DFT results

We ran r2SCAN meta-GGA on tetragonal Y₅Ni₂IF (space group I4/mcm) and found that its atomic volume is 23.4 Å³/atom.